{"compound": "Ba₂O₄Ti", "space_group": "I4/mmm", "method": "r2SCAN", "density [g cm⁻³]": 5.99, "energy relative to competing phases [meV per atom]": 17, "experiment": "Ba2O4Ti (P21/c): density 5.3 g/cm³ (pycnometric)"}
{"compound": "BaSiSr", "space_group": "Pnma", "method": "r2SCAN", "density [g cm⁻³]": 3.87, "energy relative to competing phases [meV per atom]": -20, "E_coh per atom [eV/atom]": 3.31}
{"compound": "CoNb₄P", "space_group": "P4/mcc", "method": "r2SCAN", "density [g cm⁻³]": 8.18, "E_coh per atom [eV/atom]": 6.09, "DOS(EF) [per eV per atom]": 0.762, "experiment": "density 8.2 g/cm³ (Nb4CoSi type, X-ray density, X-ray diffraction)"}
{"compound": "Cu₃GeMn₂", "space_group": "P6₃/mmc", "method": "r2SCAN", "density [g cm⁻³]": 7.70, "energy relative to competing phases [meV per atom]": -21, "E_coh per atom [eV/atom]": 3.79, "DOS(EF) [per eV per atom]": 0.34}